First-principles data

When monoclinic ordered Cd₀.₅Zn₀.₅S in Pm is calculated with PBE+D3(BJ), the direction-averaged hole mass m_h (harmonic mean) is 0.372 m_0.

We ran DFT (PBEsol) on rhombohedral CuAlOS in R3m and found that its calculated band-gap energy is 0.00 eV.

We ran PET-OMat-S (machine-learned potential) on L12 Ni₃Pd and found that its average volume per atom is 12.0 Å^3/atom.

When tetragonal CuCdS₂ in P4̄m2 (under 6 GPa pressure) is calculated with MACE-MPA-0 (machine-learned potential), the average volume per atom is 19.8 Å^3/atom.